Q: What does r2SCAN+rVV10 on rev-vdW-DF2 geometries give for an ordered monolayer of the carboxylic acid C7HF5O2 (R-COOH → RCOO* + ½ H2, R = pentafluorophenyl) on bare Pt(111) surface (packing density 3 molecules/nm², 1 per supercell) (remark: not checked against measurements)?
A: The ΔE_rxn per molecule (vs uncoated surface + gas, negative if favourable) is -0.78 eV and the work function of the bare surface is 5.84 eV.

Task: estimate the ωB97M-V//r2SCAN+rVV10 result for the reaction O-H* + Mn(EtCp)2 → O-Mn(EtCp)* + EtCpH (first ligand exchange) on α-cristobalite SiO2(101) with 4.9 single silanols per nm² (1.63 nm² cell) (remark: r2SCAN+rVV10 missed its lab check on barriers; a higher saddle may lie on the way; a spin crossing wasn't calculated; the path ends above the lowest product, and the step's own rise may be far lower).
Answer: overall energy barrier including desorption (largest rise from any state to a later one) 1.21 eV

Task: estimate the r2SCAN ΔSCF on r2SCAN+rVV10 geometries result for a C atom (bonded to 3 H and O; one of 4 alike) of intact adsorbed Ti(OMe)4 on bare (0001) surface of α-Al2O3 (surface coverage 0.73 nm⁻²) (remark: not checked against measurements).
Answer: core-level C 1s binding-energy shift (relative to C bonded to 3 H and O in gaseous Ti(OMe)4) -0.21 eV, initial-state part of the C 1s shift (relative to C bonded to 3 H and O in gaseous Ti(OMe)4) 0.67 eV and final-state (screening) part of the C 1s shift (relative to C bonded to 3 H and O in gaseous Ti(OMe)4) -0.88 eV

Task: estimate the r2SCAN+rVV10 result for a single Pt adatom on monolayer 1T-HfSe2 (remark: this method missed its lab check on metal adatoms).
Answer: E_ads (vs. isolated atom, negative = bound) -4.710 eV

Task: estimate the HSE06 result for the point defect Pd_Bi in rhombohedral Bi2Te3 [R-3m] (remark: spin-orbit coupling matters here, and is left out; less sure for a partly filled d or f shell; a charge may not be stable; this method missed its lab check).
Answer: E(0/+) - E_VBM 0.28 eV, E_CBM - E(0/+) 0.58 eV, E(-/0) - E_VBM 0.39 eV, E_CBM - E(-/0) 0.48 eV, E(3-/-) - E_VBM 0.68 eV and E_CBM - E(3-/-) 0.19 eV

Q: What does HSE06 give for the point defect As_Al in ordered Ga0.25Al0.75P [P-43m] (ordered alloy)?
A: The zero-phonon line for electron capture in charge state +2 is 1.32 eV, the Franck–Condon shift for electron capture at charge +2 is 0.23 eV, the average vibrational quantum for electron capture by a centre of charge +2 is 42 meV, the lower-bound Huang-Rhys factor for capture of an electron by the defect with charge +2 is 5.5, the classical barrier for nonradiative electron capture in the +2 charge state is 1.25 eV and the luminescence band maximum for radiative capture of an electron by the defect with charge +2 is 1.08 eV.

Task: estimate the LDA result for polar orthorhombic (Pca21) HfO2 with Y on 12.5% of the cation sites and compensating vacancies on 3.12% of the O sites (Hf28Y4O62 SQS supercell, one configuration, matched to the polar phase's (001) plane at -2% biaxial strain, own lowest-energy orientation) (remark: not checked against measurements).
Answer: shortest lattice parameter of the pseudocubic cell 4.916 Å, intermediate edge length of the pseudocubic cell 5.084 Å and longest pseudocubic lattice constant 5.229 Å

Q: What does r2SCAN ΔSCF on r2SCAN+rVV10 geometries give for a surface Co atom (bonded to 9 Co, and to C of the adsorbate; level with the adsorbate-free surface's top heavy atom) beside intact adsorbed benzotriazole on clean Co(0001) surface (surface coverage 1.19 nm⁻²) (remark: its lab check passed, but had no case like this; its calibration, in a metal, may not carry over; about the mean of a spin-split line)?
A: The Co 2p3/2 BE (vs. E_F, one-point calibration to experiment) is 778.31 eV.

Q: What does HSE06 give for the S_N–C_N pair in aluminum nitride AlN (charge-state-specific ground-state geometry) (remark: its two charges lie on unlike sites or axes; not checked against measurements)?
A: The E(0/+) - E_VBM is 1.34 eV, the pressure derivative of the (+1/0) level position above the valence-band maximum is 3 meV/GPa and the pressure coefficient of E_C − ε(+1/0) is 41 meV/GPa.

Q: What does r2SCAN+rVV10 give for a shorted capacitor of polar (Pca21) Hf0.5Zr0.5O2 (001) between Ti-ended TiN(111) electrodes (8 cation planes thick, ordered alloy, rock-salt TiN strained to fit the film, abrupt single-domain model, polarization counted from cubic fluorite, with Nb in place of the metal of the electrode's first plane at its top interface, polarized away from the top interface, at the interface that the polarization points toward) (remark: not checked against measurements; the film became distorted at an interface; the film reconstructed here)?
A: The areal number density of film O to electrode Ti contacts is 22.7 per nm², the shortest distance from a film oxygen atom to an electrode titanium atom is 2.08 Å, the average O(film)–Ti(electrode) bond length is 2.18 Å, the areal number density of film Hf to electrode Ti contacts is 11.4 per nm², the shortest distance from a film hafnium atom to an electrode titanium atom is 2.87 Å and the average Hf(film)–Ti(electrode) bond length is 3.19 Å.

Task: estimate the r2SCAN+rVV10 with HSE06 band edges result for interstitial P in cristobalite-like GeSe2 [I-42d] (remark: a lower state may be missing; the guest may have taken a host atom's site).
Answer: E(-/+) - E_VBM 1.02 eV and E_CBM - E(-/+) 1.35 eV

Q: What does PBEsol on rescaled r2SCAN geometries give for (111) cleavage through a layer of interstitial F in Ir [Fm-3m] (1 F per 4 primitive in-plane unit cells (planar density 3.91 × 10¹⁴ cm⁻²), electrically neutral cell, fracture plane between layers initially 2.22 Å apart) (remark: not checked against measurements; may be of another magnetic state)?
A: The change in relaxed ideal work of fracture per F atom (energy at the new surface minus that in the bulk, negative if embrittling) is -7.06 eV, the relative shift of the relaxed separation work from the pure-crystal value is -83.6 % and the Griffith work of fracture after relaxation (both fracture surfaces together) is 0.873 J/m2.

Task: estimate the HSE06 result for the Ge_Si–C_Si pair in beta-Si3N4 (N↑ − N↓ equivalent to 1 μB at q = -1 and 0 μB at q = -2).
Answer: E(2-/-) - E_VBM 4.16 eV and E_CBM - E(2-/-) 1.60 eV

Task: estimate the r2SCAN on r2SCAN+rVV10 geometries result for reacted Co2(CO)8 (split into 2 × C4CoO4 (on Cu)) on clean Cu(111) surface (surface coverage 1.14 nm⁻²) (remark: other products may be lower).
Answer: electron work function (EWF) with adsorbate 5.31 eV

Task: estimate the r2SCAN+rVV10 result for the reaction Hf-O + HBr → Hf-Br + H-O of one molecule with one Hf-O bond in Hf2Si2O5N2 (amorphous) (at one 2.05 Å bond picked for a low transition state, with the attacked Hf bonded to 4 O and 1 N, and the leaving O to 1 Si and 1 Hf at an angle of 139° to the bond) (remark: a learned potential made the glass).
Answer: calculated band gap at Γ of the host cell before the molecule is added 3.14 eV

Q: What does LAK on r2SCAN geometries give for an O atom (bonded to 4 Zn; 3.96 Å from the defect) at interstitial H (charge -1; as a hydroxyl; nearest metals Zn at 2.5 Å, In at 2.5 Å, Zn at 2.6 Å, In at 2.7 Å and Zn at 2.7 Å) in a-InZnO (In:Zn = 1:3) (remark: such values missed their lab check; a learned potential made the glass; it may ionize in a larger cell; metals trap two of the electrons, and in HSE06 such forms are almost never as stable as charge +1)?
A: The ¹⁷O QCC (C_Q) is -2.00 MHz.

Q: What does PBEsol give for the band of the rock of CH3 bonded to N (mixed with the antisymmetric N-C stretch of CH3 bonded to N; the 3rd highest in wavenumber of 3 such; 2 modes per cell) at the reacting site after the step Si-H* + Mo(NtBu)2(NMe2)2 → Si-Mo(NtBu)2(NMe2)* + HNMe2 on H–Si(100)(2×1) with one Si–H bond per dimer atom (A_cell = 1.2 nm²) (remark: the product may have lower forms)?
A: The intensity-weighted band center in the harmonic approximation is 1025 cm^-1.

Task: estimate the rev-vdW-DF2 result for a single Nb atom adsorbed on graphene (no reaction with the surface) (remark: the same calculation in r2SCAN+rVV10 missed its lab check; the program warned about an electronic state).
Answer: E_bind vs. free atom (> 0 if bound) 1.67 eV

Task: estimate the PBEsol on r2SCAN geometries result for vacancy-assisted Cr migration in vanadium aluminum carbide V2AlC [P63/mmc] (Al-site substitutional–vacancy pair, vacancy also on the Al site) (remark: not checked against measurements).
Answer: vacancy–solute binding energy, positive for attraction -0.03 eV

Task: estimate the HSE06 on r2SCAN geometries result for Se-doped GaP (F-43m, 7.7×10²⁰ cm⁻³, 3.12% of P sites substituted) (periodic dopants in charge state q = 0, undoped lattice parameters from r2SCAN, w/o SOC) (remark: not checked against measurements; the sampled k-points may miss some valleys).
Answer: ε_F − ε_c for the undoped host with a jellium background at matched electron concentration 0.232 eV

Task: estimate the RPBE-D3//r2SCAN+rVV10 result for NH2 adsorbed on InP(100)-(2×2), ending in P dimers with one H each (coverage 0.72 per nm², reacted: NH3 (with H from the surface, unbound)) (remark: not checked against measurements; other products may be lower).
Answer: reactive adsorption energy relative to the gas-phase molecule (negative = exothermic) -1.95 eV

Task: estimate the HSE06 ΔSCF on r2SCAN+rVV10 geometries result for a C atom (bonded to O and Mo; one of 4 alike) of intact adsorbed Mo(CO)6 on pristine Cu2O(111) (surface coverage 0.81 nm⁻²) (remark: not checked against measurements; another termination may be more stable; the surface is metastable, as it has a lower form; partly dissociated, with a bond stretched by over 18%; includes a rearrangement of the slab; a bond of the surface opens; less sure, as electrons probably drifted into a level that the hole pulls down).
Answer: C 1s binding energy shift referenced to the C bonded to O and Mo in gas-phase hexacarbonylmolybdenum -1.22 eV

Task: estimate the r²SCAN result for Cl on O's site next to a vacancy of O in wurtzite BeO [P63mc] (in the lowest form on its migration path) (remark: a rival form or path lies close; not checked against measurements).
Answer: ΔV_rel (q = +1, E_F = E_V) 9.1 Å^3 and relaxation volume in charge state +1 with the Fermi level at the conduction band minimum 17.0 Å^3

Task: estimate the DD-RSH-CAM result for the point defect Cr_Al in Y3Al5O12 garnet (lattice site of multiplicity 16 and Wyckoff letter a, bonded to 6 O, bond lengths averaging 1.92 Å).
Answer: minimum Cr–O interatomic distance in charge state +3 1.80 Å, off-center distance of the Cr dopant, charge state +3 0.20 Å, minimum Cr–O interatomic distance in charge state +1 1.90 Å, off-center distance of the Cr dopant, charge state +1 0.00 Å, minimum Cr–O interatomic distance in charge state 0 1.98 Å and off-center distance of the Cr dopant, charge state 0 0.00 Å

Q: What does r2SCAN + transition-state theory give for interstitial O in amorphous Ga-Zn-O with an Ga/Zn atomic ratio of 5/1 (avg. over sites) (remark: a learned potential made the glass; not checked against measurements; a lower hop is often missed)?
A: The log10 of the excess oxide-ion jump frequency per second via the lowest-barrier path, q = -2, at 100 °C is 0.1, the log10 of the excess oxide-ion jump frequency per second via the lowest-barrier path, q = -2, at 250 °C is 3.9 and the log10 of the excess oxide-ion jump frequency per second via the lowest-barrier path, q = -2, at 400 °C is 6.0.

Q: What does harmonic transition-state theory on RPBE//rev-vdW-DF2 give for the reaction C2H2* → 2 CH* on Al-terminated θ-CuAl2(001) precovered with 5.5 N per nm² (1.46 nm² cell) (remark: the surface itself rearranges; the barrier may be too high, as the path starts above the reactants' lowest state; the layer rearranges into a higher form than its reference, and a lower one may exist)?
A: The log10 of the reverse rate constant in s⁻¹ at 300 °C, per site at unit coverages is -2.9.

Q: What does r²SCAN give for S on N's site in wurtzite GaN [P63mc] (charge +1, C3v symmetry, local vibrational mode: the highest of 2, in a phonon gap) (remark: its lab check passed, but had no case like this)?
A: The harm. freq. is 405 cm^-1 and the ω_harm (³²S → ³⁴S at the defect S atom) is 396 cm^-1.

Task: estimate the HSE06 on r2SCAN geometries result for an O atom (bonded to 1 In and 3 Zn at 1.90 to 2.15 Å) in a-InZnO (In:Zn = 1:2) (quenched, defect-free, sample ID 7) (remark: such values missed their lab check; a learned potential made the glass).
Answer: ¹⁷O QCC (C_Q) -1.69 MHz

Task: estimate the rev-vdW-DF2 result for a freestanding 2H-phase WS2 monolayer with one S atom replaced by F under 4% in-plane biaxial tension.
Answer: thermodynamically stable charge state with the Fermi level at mid-gap 0.00 e

Task: estimate the r²SCAN result for the point defect C_O in hexagonal La2O3 (N↑ − N↓ equivalent to 2 μB at q = +2 and 1 μB at q = +1) (remark: one charge is never the lowest (negative U)).
Answer: mass-weighted atomic displacement between the relaxed +2 and +1 charge states 3.07 amu^½ Å and maximum ionic displacement between the +2 and +1 charge states 0.29 Å

Q: What does r²SCAN give for the zinc sulfide ZnS [F-43m] (tensile loading in the [111] direction, uniaxial stress state)?
A: The ρv² of the slowest elastic wave at 12.5% elongation is 14.7 GPa.

Q: What does DD-r2SCAN give for Cl on O's site next to interstitial F in monoclinic ZrO2 [P21/c] (in its lowest form at each charge) (remark: not checked against measurements)?
A: The ΔV_rel (q = +2, E_F = E_V) is 18.8 Å^3, the relaxation volume in charge state +2 with the Fermi level at the conduction band minimum is 19.4 Å^3, the strain derivative of the defect formation energy, dE_f/dε, for biaxial tension in the (001) plane, q = +2, E_F at the VBM is -13 meV/% and the strain derivative of the defect formation energy under uniaxial tension along [100], charge state +2, Fermi level at the VBM is -79 meV/%.